{"formula": "P2SSc6", "sg": "P21/c, no. 14", "xc": "DFT-r2SCAN", "interband ε2 (0.5 eV)": 42, "interband ε2 (0.75 eV)": 28, "interband ε2 (1 eV)": 23, "interband ε2 (1.25 eV)": 17, "interband ε2 (1.5 eV)": 15, "interband ε2 (2 eV)": 10}
{"formula": "Ni2PdTi3", "sg": "P4/mmm, no. 123", "xc": "DFT-r2SCAN", "interband ε2 (3 eV)": 17, "interband ε2 (5 eV)": 11}
{"formula": "ruthenium monohydride", "sg": "Fm-3m, no. 225", "xc": "DFT-r2SCAN", "interband ε2 (0.5 eV)": 56, "interband ε2 (0.75 eV)": 61, "interband ε2 (1 eV)": 38, "interband ε2 (1.25 eV)": 31, "interband ε2 (1.5 eV)": 27, "interband ε2 (2 eV)": 27}
{"formula": "CP2Ru2Y2", "sg": "C2/m, no. 12", "xc": "DFT-r2SCAN", "interband ε2 (3 eV)": 12, "interband ε2 (5 eV)": 9.1}